| Formula | Space group | Functional | γ (r2SCAN, with SOC correction if any) [mJ/(mol K²)] | Anisotropic Eliashberg Tc (r2SCAN, with any spin-orbit correction) [K] | λ | r2SCAN superconducting transition temperature from isotropic Eliashberg theory including any spin-orbit correction [K] | Intrinsic London penetration depth from r²SCAN, with any correction for spin-orbit coupling [nm] | Clean-limit coherence length (r2SCAN, with any SOC correction) [nm] |
|---|---|---|---|---|---|---|---|---|
| intermetallic Hf2RhAu3 | P4mm | Eliashberg theory (on r2SCAN's linear response, with PBEsol's spin-orbit correction) | 9.37 | 1.4 | 0.563 | 0.9 | 74 | 418 |